Within r2SCAN, monoclinic WMo<sub>3</sub>Te<sub>2</sub>S<sub>6</sub> in Pm (remark: doubtful) is found to have an average electron effective mass of 0.65 m₀.

Within SevenNet-l3i5 (machine-learned potential), the point defect Pt<sub>Au</sub> in tetragonal Zr<sub>2</sub>Au in I4/mmm (sublattice concentration 1/9) is found to have a substitution energy E<sub>sub</sub> of -0.7 eV.

Within PBEsol, a (110)-oriented tetragonal CuAl<sub>3</sub> surface in P4/mmm (thickness t = 3.9 Å) is found to have a surface energy σ of 1.3 J/m2.

orthorhombic Sc<sub>2</sub>InAlN<sub>4</sub> in Pmm2 was studied in r2SCAN, where its a equals 3.147 Å, its b equals 4.496 Å, its c lattice constant equals 6.255 Å, its volumetric mass density equals 5.400 g/cm3, its average nearest-neighbour interatomic distance equals 2.175 Å and its avg. distance from Al to its 6 NNs equals 2.175 Å.

Within r2SCAN, the point defect Nb<sub>Ta</sub> in lacunar spinel GaTa<sub>4</sub>Se<sub>8</sub> (6.25% Nb doping) (remark: doubtful: the cells may differ in a second way, such as a distortion that only some of them made, so their differences needn't come from the stated change) is found to have an a of 10.46 Å, an average distance from the impurity site to the 9 nearest atoms of 2.781 Å and a change in cell volume per atom of 0.273 %.

Within PBEsol, a (11-20)-oriented hexagonal CoAgCu<sub>2</sub> surface in P-6m2 (thickness t = 3.9 Å) is found to have a surface energy σ of 1.6 J/m2.

trigonal In<sub>3</sub>AlN<sub>4</sub> in P3m1 was studied in PET-MAD-S 1.6 (machine-learned potential), where its E<sub>form</sub> equals -0.4 eV atom⁻¹.

a (11-20)-oriented rhombohedral PbSnS<sub>2</sub> surface in R-3m (thickness t = 8.4 Å) was studied in HSEsol, where its CBM depth below vacuum equals 3.3 eV.